Task: estimate the HSE06 with spin-orbit coupling result for rhombohedral Bi2Sn3Te6 (R-3m).
Answer: band gap by HSE06 with spin-orbit coupling 0.00 eV and inversion energy by HSE06 (negative if inverted) -0.55 eV

Q: What does HSE06 with spin-orbit coupling give for trigonal Sb4As2Te3 (P-3m1)?
A: The band gap by HSE06 with spin-orbit coupling is 0.00 eV and the inversion energy by HSE06 (negative if inverted) is -0.89 eV.

Q: What does HSE06 with spin-orbit coupling give for monoclinic Ba2SrPb2Sn4 (C2/m)?
A: The band gap by HSE06 with spin-orbit coupling is 0.00 eV and the inversion energy by HSE06 (negative if inverted) is -1.86 eV.

Task: estimate the HSE06 with spin-orbit coupling result for rhombohedral SrSn6 (R-3m).
Answer: band gap by HSE06 with spin-orbit coupling 0.00 eV and inversion energy by HSE06 (negative if inverted) 0.11 eV

Q: What does HSE06 with spin-orbit coupling give for cubic CdGa6GeAs8 (F-43m)?
A: The band gap by HSE06 with spin-orbit coupling is 0.00 eV and the inversion energy by HSE06 (negative if inverted) is -0.31 eV.

Q: What does HSE06 with spin-orbit coupling give for cubic SrSn3Se4 (Pm-3m)?
A: The band gap by HSE06 with spin-orbit coupling is 0.00 eV.

Q: What does HSE06 with spin-orbit coupling give for Li3In3Sn5 (P-43m)?
A: The band gap by HSE06 with spin-orbit coupling is 0.00 eV and the inversion energy by HSE06 (negative if inverted) is -0.31 eV.

Task: estimate the HSE06 with spin-orbit coupling result for rhombohedral TlSnO3 (R-3).
Answer: band gap by HSE06 with spin-orbit coupling 0.00 eV